bare RuAl(110), surface Ru atom (bonded to 6 Al and 4 Ru, and to Ru of the adsorbate; 0.1 Å above the adsorbate-free surface's top heavy atom; Ru-Al 2.56 to 2.66 Å, Ru-Ru 2.97 to 3.07 Å, Ru-adsorbate Ru 2.35 Å) beside intact adsorbed (benzene)(1,3-cyclohexadiene)ruthenium, coverage 1.00 per nm²; RPBE ΔSCF on r²SCAN+rVV10 geometries (remark: its lab check passed, but had no case like this; partly dissociated, with a bond stretched by over 18%; its calibration, in a metal, may not carry over; at best metastable, as a reacted form is lower); binding energy of the Ru 3d5/2 photoemission line (zero at the Fermi level, calibrated using one measured line): 279.09 eV
bare Ru(0001), surface Ru atom (bonded to 9 Ru, and to C and Zr of the adsorbate; 0.2 Å above the adsorbate-free surface's top heavy atom) beside intact adsorbed ZrCp(NMe2)3, coverage 0.99 per nm²; r²SCAN ΔSCF on r²SCAN+rVV10 geometries (remark: its lab check passed, but had no case like this; partly dissociated, with a bond stretched by over 18%); binding energy of the Ru 3d5/2 photoemission line (zero at the Fermi level, calibrated using one measured line): 279.68 eV; Ru 3d5/2 CLS relative to the substrate component: -0.32 eV; Ru 3d5/2 core-level shift excluding final-state screening, relative to the same line of the substrate: -0.36 eV; Ru 3d5/2 final-state shift vs. the substrate line: 0.04 eV